Calculated properties

We ran r²SCAN+rVV10 on FeVSe4 (Cm) and found that its unscreened plasma frequency is 1.37 eV, its square root of the mean-square Fermi velocity is 2.27 ×10⁵ m/s, its resistivity–mean free path product (ρλ) is 66.4 ×10⁻¹⁶ Ω m², its ħω_p,min is 1.08 eV, its highest plasma frequency ωp in any direction is 1.73 eV and its resistivity × MFP along the best axis is 42.9 ×10⁻¹⁶ Ω m².

When Hf2CAs (R3m, rhombohedral) is calculated with r2SCAN, the unscreened plasma frequency is 4.15 eV, the square root of the mean-square Fermi velocity is 4.77 ×10⁵ m/s, the resistivity–mean free path product (ρλ) is 14.0 ×10⁻¹⁶ Ω m², the ħω_p,min is 3.11 eV, the highest plasma frequency ωp in any direction is 4.58 eV and the resistivity × MFP along the best axis is 11.7 ×10⁻¹⁶ Ω m².

We ran r2SCAN on GdB4 (P4/mbm) and found that its unscreened plasma frequency is 2.74 eV, its square root of the mean-square Fermi velocity is 5.51 ×10⁵ m/s, its resistivity–mean free path product (ρλ) is 38.5 ×10⁻¹⁶ Ω m², its ħω_p,min is 2.22 eV, its highest plasma frequency ωp in any direction is 3.56 eV and its resistivity × MFP along the best axis is 23.8 ×10⁻¹⁶ Ω m².

We ran r2SCAN on Ti2Co6C (Fm-3m) and found that its unscreened plasma frequency is 2.19 eV, its square root of the mean-square Fermi velocity is 2.74 ×10⁵ m/s, its resistivity–mean free path product (ρλ) is 28.4 ×10⁻¹⁶ Ω m² and its spin polarization P of the electric current is -81 %.